ωB97X-D3(BJ) predicts that gaseous LaEt3⁻ (doublet, anion of: triethyllanthanum) has a zero-point energy E_ZP of 5.085 eV.

ωB97X-D3(BJ) gives gaseous BCl2(hfac)⁺ (doublet, cation of: dichloro(hexafluoroacetylacetonato)borane) a zero-point energy E_ZP of 2.076 eV.

ωB97X-D3(BJ) gives gaseous CoCp(CO)(SMe2) (name: carbonyl(cyclopentadienyl)(dimethyl sulfide)cobalt) (remark: a ground state's spin is unsure) a zero-point energy E_ZP of 4.695 eV.

ωB97X-D3(BJ) predicts that gaseous NbF5(py)⁺ (doublet, cation of: pentafluoro(pyridine)niobium) has a zero-point energy E_ZP of 2.742 eV.

ωB97X-D3(BJ) gives gaseous Cu(nacnac)(SMe2)⁺ (doublet, cation of: (dimethyl sulfide)(N,N'-dimethyl-2,4-pentanediiminato)copper) a zero-point energy E_ZP of 7.396 eV.

ωB97X-D3(BJ) gives gaseous Pt(MeCp)Me2(NH2)⁻ (doublet, rearranged, anion of: amidodimethyl(methylcyclopentadienyl)platinum) a zero-point energy E_ZP of 5.660 eV.

ωB97X-D3(BJ) gives gaseous ZrCl3(NiPr2)⁻ (doublet, anion of: trichloro(diisopropylamido)zirconium) a zero-point energy E_ZP of 5.385 eV.

ωB97X-D3(BJ) gives gaseous Ti(OMe)3(OSiMe3)⁺ (doublet, cation of: trimethoxo(trimethylsiloxo)titanium) a zero-point energy E_ZP of 6.536 eV.

ωB97X-D3(BJ) predicts that gaseous NbF4(NEtMe)⁻ (doublet, anion of: (ethylmethylamido)tetrafluoroniobium) has a zero-point energy E_ZP of 3.221 eV.

ωB97X-D3(BJ) predicts that gaseous LaCl3(thf) (name: trichloro(tetrahydrofuran)lanthanum) has a zero-point energy E_ZP of 3.328 eV.

ωB97X-D3(BJ) gives gaseous CoEt(CO)4 (name: tetracarbonyl(ethyl)cobalt) a zero-point energy E_ZP of 2.723 eV.

ωB97X-D3(BJ) predicts that gaseous WCl5(thf) (name: pentachloro(tetrahydrofuran)tungsten) has a zero-point energy E_ZP of 3.467 eV.

ωB97X-D3(BJ) predicts that gaseous MnCp(CO)(PF3)⁺ (quartet, cation of: carbonyl(cyclopentadienyl)(trifluorophosphine)manganese) (remark: a ground state's spin is unsure) has a zero-point energy E_ZP of 2.843 eV.

ωB97X-D3(BJ) gives gaseous ZrF4(NCMe)⁻ (doublet, rearranged, anion of: (acetonitrile)tetrafluorozirconium) a zero-point energy E_ZP of 1.457 eV.

ωB97X-D3(BJ) predicts that gaseous CrO2(OH)(OiPr)⁺ (doublet, cation of: hydroxo(isopropoxo)dioxochromium) (remark: the ion is at best metastable) has a zero-point energy E_ZP of 3.204 eV.

ωB97X-D3(BJ) predicts that gaseous MnEt(CO)4⁻ (doublet, rearranged, anion of: tetracarbonyl(ethyl)manganese) has a zero-point energy E_ZP of 2.674 eV.

ωB97X-D3(BJ) predicts that gaseous NiCl2(tmeda)⁺ (quartet, cation of: dichloro(tetramethylethylenediamine)nickel) (remark: a ground state's spin is unsure) has a zero-point energy E_ZP of 6.348 eV.

ωB97X-D3(BJ) predicts that gaseous PMe2(NEtMe) (name: (ethylmethylamino)dimethylphosphine) has a zero-point energy E_ZP of 5.117 eV.

ωB97X-D3(BJ) gives gaseous Cr(CO)5(PF3) (name: pentacarbonyl(trifluorophosphine)chromium) a zero-point energy E_ZP of 1.480 eV.

ωB97X-D3(BJ) gives gaseous Cr(C6H6)(CO)3 (name: (benzene)tricarbonylchromium) a zero-point energy E_ZP of 3.552 eV.

ωB97X-D3(BJ) predicts that gaseous MoO2Cl2(thf)⁻ (doublet, in loosely held pieces, anion of: dichlorodioxo(tetrahydrofuran)molybdenum) has a zero-point energy E_ZP of 3.472 eV.

ωB97X-D3(BJ) predicts that gaseous Nb(tBu)F4 (name: (tert-butyl)tetrafluoroniobium) has a zero-point energy E_ZP of 3.562 eV.

ωB97X-D3(BJ) gives gaseous TeH(NHtBu)⁺ (doublet, cation of: (tert-butylamido)hydridotellurium) (remark: the ion is at best metastable) a zero-point energy E_ZP of 3.971 eV.